r2SCAN gives a Hf5C4N(010) slab (Immm) (film 4.6 angstroms in thickness) an average nearest-neighbor distance of 2.201 Å, a film thickness (nucleus to nucleus) of 2.300 Å and a minimum interatomic distance of 2.163 Å. PBEsol+D3(BJ) predicts that S substituting for Br in a sheet of LaBrI2 (1 in 8) has an EA of 5.88 eV. PET-OMat-S (machine-learned potential) gives ZrAuZn2 (F-43m) a Hill shear modulus of 24.11 GPa, an aggregate Young's modulus Y (VRH) of 67.52 GPa, a C11 of 126.2 GPa, a C12 of 106.2 GPa, a C44 of 42.72 GPa and a VRH Poisson's ratio of 0.400. r2SCAN gives AlGaNb2O8 (Cm) a volume of 12.1 Å^3/atom.